Calculated properties

Calculations on the reaction MoCp(CO)2(NO)* + O* → Mo(CO)2(NO)* + cyclo[CH(O)CHCHCHCH]* on Mo(111) with RPBE//rev-vdW-DF2 (remark: this method puts whole depositions too far uphill) yield a ΔEr (each adsorbed species calculated separately) of 1.00 eV.

With ωB97M-V/C-PCM//B3LYP-D4, we obtain for the aqueous cleavage of the Si-Cl bond of Si(OSiH3)3-Cl (a cluster model of SiO2 with leftover Cl) by F⁻ (3 additional explicit H₂O, etchant at 1 mol L⁻¹, associative reaction path) (remark: this method missed its lab check) a Gibbs free energy of association of the separated reactants into the reactant complex at 25 °C of 49.6 kJ mol⁻¹, a relative Gibbs energy of the intermediate adduct (25 °C, separated reactants taken as zero) of -9.2 kJ mol⁻¹, a G_rel(TS2) at 25 °C (Si–Cl bond rupture, isolated reactants = 0) of -6.4 kJ mol⁻¹ and a relative free energy of the product complex (PC) at 25 °C, with the sum of the isolated reactants set to zero of -57.0 kJ mol⁻¹.

With r²SCAN, we obtain for a Zn atom (bonded to 4 O; 3.41 Å from the defect) at interstitial H (charge -1; as H on metal; nearest metals Ga at 1.6 Å, Zn at 2.0 Å, Ga at 2.7 Å, Ga at 2.8 Å and Zn at 3.0 Å) in amorphous InGaZnO4 generated with a cooling rate of 3 K/ps (remark: not checked against measurements; a learned potential made the glass; usually not the lowest form at this charge; without the cell's charged background, about 0.2 eV higher per unit of positive charge; with the core hole its sign may differ) an initial-state contribution to the Zn 1s binding energy shift from the average over Zn atoms in the defect-free film of 0.43 eV and an initial-state Zn 1s core-level binding energy shift relative to the same atom in the defect-free structure of -0.09 eV.

With HSE06 (partly with r2SCAN force constants) + T-matrix and Boltzmann transport, we obtain for Sn on Ga's site in zinc-blende GaAs in F-43m (charge +1, no free-carrier scattering, 1e20 defects/cm³) (remark: the same calculation in r2SCAN missed its lab check on dopants that give free carriers; the defect's scattering is probably a little low) a mode-averaged phonon-defect scattering rate at 0.5 THz with only the interatomic force constants (IFCs) perturbed of 0.0012 ns⁻¹, a mode-averaged phonon-defect scattering rate at 1 THz with only the interatomic force constants (IFCs) perturbed of 0.027 ns⁻¹, a mode-averaged phonon-defect scattering rate at 1.5 THz with only the interatomic force constants (IFCs) perturbed of 0.21 ns⁻¹, a mode-averaged phonon-defect scattering rate at 2 THz with only the interatomic force constants (IFCs) perturbed of 2.0 ns⁻¹, a mode-averaged phonon-defect scattering rate at 3 THz with only the interatomic force constants (IFCs) perturbed of 4.9 ns⁻¹ and a mode-averaged phonon-defect scattering rate at 4 THz with only the interatomic force constants (IFCs) perturbed of 0.23 ns⁻¹.

With r2SCAN+rVV10, we obtain for an O atom (in C7H5CoO2; bonded to C; accepting an H bond from O) of reacted CoCp(CO)2 (inserted into a surface Si-O bond) on dried amorphous SiO2, with strained, exposed Si and 1.4 free OH per nm² (coverage 0.69 per nm²) (remark: one small patch, and a learned potential made the glass; the surface is metastable, as it has a lower form; other products may be lower) a bond distance R(O–C) of 1.15 Å, an accepted H-bond length (H···acceptor, O donor) of 2.17 Å and a Δz above the uppermost heavy atom of the adsorbate-free surface of 0.6 Å.

With rev-vdW-DF2, we obtain for AlH2F adsorbed on Al-terminated γ-TiAl(110) (remark: a bond is so stretched that an adsorbate may be little more than its pieces) a ΔZPE_ads of 0.07 eV, a Bader net charge Q_ads of -1.32 e, a work-function difference between the surface with and without the adsorbate, one adsorbate per 1.37 nm² of 0.38 eV and a wavenumber of the stiffest harmonic adsorbate mode of 1337 cm-1.

Calculations on interstitial C in Ge4Se3S in P-1 (an ordered alloy, in the growth that favours it most, with chemical potentials relative to the elements of 0 eV for C) with r2SCAN+rVV10 with HSE06 band edges (remark: a lower state may be missing; not checked against measurements) yield an energy of formation for net charge +4 with the electron chemical potential at the VBM of 3.51 eV, an energy of formation for net charge +2 with the electron chemical potential at the VBM of 2.91 eV, an energy of formation for net charge +1 with the electron chemical potential at the VBM of 3.10 eV, an energy of formation for net charge 0 with the electron chemical potential at the VBM of 3.41 eV, an energy of formation for net charge -1 with the electron chemical potential at the VBM of 3.79 eV and an energy of formation for net charge -2 with the electron chemical potential at the VBM of 4.33 eV.

Calculations on a free-standing (001) film of 6 cation layers cut from tetragonal (P42/nmc) Hf0.5Zr0.5O2 (indexed on a 3.6 × 3.6 × 5.2 Å cell, Hf and Zr in alternate planes, with 4 H2O taken up on each face per 26 Å² cell) with r2SCAN+rVV10 (remark: this method missed its lab check; the film left that phase as it relaxed, and what it became depends on the search) yield an adsorption energy per H2O relative to the bare film (negative if favorable) of -1.179 eV.

With r2SCAN+rVV10, we obtain for the reaction O-H* + MoOCl4 → O-MoOCl3* + HCl (first ligand exchange) on hydroxylated α-Al2O3(0001), with 15.3 bridging OH per nm² (1.37 nm² cell) (remark: not checked against measurements) a pre-reaction adsorption energy, negative when bound of -0.87 eV, an energy of the separated products relative to the separated reactants of -0.22 eV, a reaction energy ΔE, separated reactants → separated products, at the most favorable site found of -0.87 eV, an E(adsorbed products) − E(separated reactants), before desorption of -0.79 eV and an E_des of the gaseous product of 0.57 eV.

Calculations on an O atom (bonded to 1 In and 3 Zn; 3.06 Å from the defect) at interstitial H (charge +1; as a hydroxyl; nearest metals Zn at 2.5 Å, Zn at 2.6 Å, Zn at 2.6 Å, Zn at 2.7 Å and Zn at 2.7 Å) in amorphous In-Zn mixed oxide with a molar In-to-Zn ratio of 1:1 with HSE06 on r2SCAN geometries (remark: such values missed their lab check; a learned potential made the glass; the structure isn't a minimum in HSE06; includes a lasting rearrangement of the glass) yield a ¹⁷O quadrupolar coupling constant C_Q of 1.81 MHz.

With DD-RSH-CAM, we obtain for the carbon interstitial (C_i) in γ-indium monoselenide in R3m, no. 160 a d_min(C–Se), q = +1 of 1.74 Å and a d_min(C–Se), q = 0 of 1.97 Å.

Calculations on a native oxygen interstitial (O_i) in bixbyite indium oxide in Ia-3, no. 206 (net spin moment: 1 μB for charge +1, 0 μB for charge 0) with DD-r2SCAN (remark: the host also self-traps holes; from an extrapolated curve; such barriers missed their lab check, and real ones can be far lower) yield a classical h⁺ capture barrier (CCD curve crossing, q_initial = 0) of 0.02 eV.

With r2SCAN + T-matrix and Boltzmann transport, we obtain for Na on Sn's site in rutile SnO2 in P42/mnm (charge -3, no free-carrier scattering, averaged over directions) (remark: this method missed its lab check on dopants that give free carriers; the defect's scattering is probably a little low; the change in the bonds probably reaches beyond the atoms calculated) a κph (T = 300 K, n_def = 1 × 10¹⁷ cm⁻³) of 47.1 W/m-K, a phononic thermal conductivity at 300 K with 1 × 10¹⁸ defects per cubic centimeter of 46.9 W/m-K, a lattice heat conductivity for 1 × 10¹⁹ defects per cubic centimeter at 300 K of 44.7 W/m-K, a phonon thermal conductivity at 300 K and a defect density of 1 × 10²⁰ cm⁻³ of 33.0 W/m-K and a κph (T = 300 K, n_def = 1 × 10²¹ cm⁻³) of 14.9 W/m-K.

With r2SCAN+rVV10, we obtain for pseudomorphic Rh on clean Ta-terminated θ-TaN(0001) (film thickness of 2 monolayers) (remark: the slab's magnetism may be an artefact) a WF of 4.90 eV, a nearest-neighbor distance from the first layer to substrate Ta of 2.69 Å, a net atomic charge from Bader analysis, per first-layer atom of -0.45 e, an abs(μ_spin) per atom (Hirshfeld, top layer) of 1.34 Bohr magnetons and a d-band center of the top layer relative to the Fermi level of -1.48 eV.

With transition-state theory with Eckart tunneling on PW6B95-D3(BJ)//ωB97X-D3(BJ), we obtain for the gas-phase silylation Rh(C2H4)2Cp + SiH4 → Rh(C2H4)2(SiH3) + CpH (remark: not checked against measurements; a lower saddle may exist) a log10 of the bimolecular rate constant in cm³/(molecule·s) at 100 °C (high-pressure limit) of -32.7, a log10 of the bimolecular rate constant in cm³/(molecule·s) at 200 °C (high-pressure limit) of -28.6, a log10 of the bimolecular rate constant in cm³/(molecule·s) at 300 °C (high-pressure limit) of -25.9 and a log10 of the bimolecular rate constant in cm³/(molecule·s) at 400 °C (high-pressure limit) of -24.0.

With HSE, we obtain for interstitial O in amorphous In-Ga-Zn-O with an In:Ga:Zn atomic ratio of 2:1:2 (at a site where it rests at charge 0 as a peroxide ion, with O bonded to Ga at 2.12 Å, In at 2.23 Å, and O bonded to Ga at 1.94 Å, Zn at 1.97 Å) (remark: a learned potential made the glass; not checked against measurements, and a related check on crystals missed; a single hole may be bound too weakly; one site in one model) a (0/−) thermodynamic transition level below the conduction band edge of 0.25 eV, a (−/2−) thermodynamic transition level below the conduction band edge of 1.10 eV, a (0/−) thermodynamic transition level above the valence band edge of 2.12 eV and a (−/2−) thermodynamic transition level above the valence band edge of 1.27 eV.

Calculations on the tungsten interstitial (W_i) in ferroelectric lithium tantalate with r²SCAN (remark: the spin is unsure; a lower state may be missing; the guest may have taken a host atom's site) yield an unpaired electron number in the q = +6 state of 0.0, an unpaired electron number in the q = +5 state of 1, an unpaired electron number in the q = +4 state of 2, an unpaired electron number in the q = +3 state of 3, an unpaired electron number in the q = +2 state of 2 and an on-site magnetic moment of W in the +5 charge state, integrated over the PAW sphere of 0.80 Bohr magnetons.

With ωB97M-V//ωB97X-D3(BJ), we obtain for gaseous Nb(OEt)2 (name: diethoxoniobium) (remark: the doublet is spin-contaminated, so the true gap may differ much) an electronic spin-state splitting E_doublet − E_quartet of 0.43 eV.

With DD-r2SCAN, we obtain for W on Si's site in 4H-SiC in P63mc (in its lowest form at each charge) (remark: not checked against measurements) a lowest principal value of the elastic dipole tensor for q = +1, EF = E_VBM (positive = expansive) of 3.0 eV, an intermediate principal value of the elastic dipole tensor (positive = expansive) for charge state +1, Fermi level at the VBM of 11.2 eV and a P_max(q = +1, EF = E_VBM), largest eigenvalue of the elastic dipole tensor (positive = expansion) of 14.3 eV.

Calculations on the arsenic-carbon pair (AsSi–CSi) in diamond cubic silicon in Fd-3m, no. 227 (net spin moment: 0 μB for charge +1, 1 μB for charge 0) with DD-r2SCAN (remark: the pair isn't bound at some charges; such values missed their lab check) yield an E_rel (q = +1, from the q = 0 geometry) of 0.59 eV, an electron–phonon coupling strength (Huang–Rhys factor) in charge state +1, from the geometry of charge state 0 of 18, an effective vibrational energy ħΩ of the charge +1 state along the +1/0 configuration coordinate of 34 meV and an effective vibrational energy ħΩ of the charge 0 state along the +1/0 configuration coordinate of 21 meV.

With r²SCAN, we obtain for an O atom (bonded to 3 In and 1 Zn; 4.00 Å from the defect) at interstitial H (charge +1; as a hydroxyl; nearest metals Zn at 2.4 Å, Ga at 2.5 Å, In at 2.6 Å, In at 2.7 Å and In at 2.7 Å) in amorphous 2:1:1 indium-gallium-zinc oxide (remark: such values missed their lab check; a learned potential made the glass) a ¹⁷O quadrupolar coupling constant C_Q of 1.93 MHz and an asymmetry parameter of the nuclear quadrupole interaction of 0.87.

With r2SCAN+rVV10, we obtain for a free-standing (010) film of 6 cation layers cut from polar orthorhombic (Pca21) HfO2 (polar axis c, in-plane lattice relaxed, with areas as cut, bare) (remark: not checked against measurements) a ⟨M–O⟩ bond length of 2-coordinated surface O atoms of 1.98 Å, an average Bader charge of 2-fold coordinated surface O of -1.23 e, a ⟨M–O⟩ bond length of 4-coordinated surface O atoms of 2.21 Å and an average Bader charge of 4-fold coordinated surface O of -1.37 e.

Calculations on the reaction RuCp2 → C10H9Ru* + H* (by C-H scission; RuCp2 = bis(cyclopentadienyl)ruthenium) at a full inhibitor layer of butanethiol (bound by BuSH → C4H9S* + ½ H2; 5.7 per nm²) on bare Ru(0001) (1.57 nm² cell, gas at 10 Pa) with transition-state theory on r2SCAN+rVV10 (remark: not checked against measurements; from a constrained structure, not a true saddle; with estimated vibrations) yield a lg(A/s⁻¹) for the forward reaction of the adsorbed reactant, T = 250 °C of 12.1 and a log10[k(250 °C)/s⁻¹] for the adsorbed precursor state reacting of -45.0.

With rev-vdW-DF2, we obtain for Si-terminated NiSi2(111) with an adlayer of Cl atoms (surface cell area 1.15 nm²) a work function Φ at 0.9 nm⁻² of 4.95 eV, an adsorbate Bader charge, averaged over the adlayer, at 0.9 adsorbates/nm² of -0.72 e, a work function Φ at 3.5 nm⁻² of 5.50 eV, an adsorbate Bader charge, averaged over the adlayer, at 3.5 adsorbates/nm² of -0.71 e, a work function Φ at 5.2 nm⁻² of 5.64 eV and an adsorbate Bader charge, averaged over the adlayer, at 5.2 adsorbates/nm² of -0.70 e.